DFT (PBEsol) gives the Ir₂Ni₃ (10-11) surface in R-3m, rhombohedral (d_slab = 4.5 Å) a magnetic moment of 0.45 Bohr magnetons per atom. DFT-LDA predicts that a sheet of RhMn3Te8 in R-3m (1 layer) has a magnetic moment of 0.66 Bohr magnetons per atom. PBEsol+SOC predicts that Cs₂UBr₆ in Fm-3m, cubic has a magnetic moment of 0.18 Bohr magnetons per atom. DFT (PBEsol) gives the Ru₃Co₂Cu (010) surface in Amm2, orthorhombic (d_slab = 5.2 Å) a magnetic moment of 0.59 Bohr magnetons per atom. DFT (PBEsol) predicts that YZnFeO₆ in P312, trigonal (remark: doubtful) has a magnetic moment of 0.27 Bohr magnetons per atom. DFT (r2SCAN) predicts that NiPd₇Cu₂ in Amm2, orthorhombic has a magnetic moment of 0.28 Bohr magnetons per atom. DFT (r2SCAN) gives MgSc2Mn in P4/mmm a magnetic moment of 0.47 Bohr magnetons per atom. WC gives the Ni₂AuCu (110) surface in P4mm, tetragonal (d_slab = 3.8 Å) (remark: doubtful) a magnetic moment of 0.27 Bohr magnetons per atom. DFT-LDA predicts that the Heusler UNi₂Sn (110) surface (d_slab = 4.5 Å) has a magnetic moment of 0.43 Bohr magnetons per atom. DFT (PBEsol) gives the Ti₂CrCN₂ (010) surface in Immm, orthorhombic (d_slab = 8.3 Å) a magnetic moment of 0.36 Bohr magnetons per atom. DFT (r2SCAN) gives ErMn₂Ge₂ in I4/mmm, tetragonal a magnetic moment of 2.03 Bohr magnetons per atom. DFT (r2SCAN) gives the Cs₂AuMnBr₆ (100) surface in I4/mmm, tetragonal (d_slab = 7.7 Å) a magnetic moment of 0.40 Bohr magnetons per atom.